## K2MnCl4Br2 [I4/mmm]
HSE06 results
magnetization M: 0.33 μ_B/atom

## BN (boron nitride) [Fmm2]
evGW@r²SCAN results
calculated E_gap: 5.66 eV
experiment: BN (hexagonal, P63/mmc): band gap = 5.97 eV (single crystal)